compound  space group  theory  valence-band Fröhlich constant
triclinic barium pyrovanadate  P-1  DFT (r2SCAN)  15.8